Calculated properties

crystal & symmetry & case & method & result & expt. \\
\hline
Au & - & (001) facet, 22.4 Å thick layer & DFT-PBEsol & nearest-neighbor distance averaged over all atoms 2.876 angstrom; film thickness t from the outermost nuclear positions 20.37 angstrom; minimum interatomic distance 2.862 angstrom & - \\
K2BiSbO6 & R3 & - & PBEsol+D3 & bulk modulus B$_0$ 64 GPa & - \\
CoRu & P$\bar{3}$m1, #164 & - & DFT-PBE & cell volume per atom 12.5 Å³/atom & - \\
HgLi$_2$I$_4$ & P$\bar{4}$2m, #111 & - & PBE+D3(BJ) & cell volume per atom 35.0 Å³/atom & - \\
ordered Sn$_{0.375}$Si$_{0.125}$Ge$_{0.5}$ & P$\bar{4}$3m, #215 & - & DFT-r2SCAN & cell volume per atom 26.7 Å³/atom & - \\
Pb2ZrTiO6 & P4mm & - & DFT-HSE06 & computed E$_g$ 3.52 eV & - \\
ZrTi3Si4 & Pm & neutral Ti vacancy (site 3 of 3), 32-atom cell, from the pure elements & DFT-r2SCAN & defect formation energy 3.57 eV & - \\
TiO2 & P6222 & (11-20) surface, 12.4 Å film & r2SCAN+D3(BJ)-ATM & ionisation energy 7.63 eV & TiO2 (phase not stated): ionisation energy 7.3 eV \\